First-principles data

Compound; Case; Functional; Remark; E_seg at the most stable segregation site, relative to a substitutional site in bulk RhAl (negative if bound) [eV]
substitutional P at the Rh site of the Σ5 (310)[001] symmetric tilt grain boundary in CsCl-type RhAl; solute coverage of one atom per 0.84 nm²; DFT-r2SCAN; "not checked against measurements; the solute relaxes over 1 Å off that site"; -2.61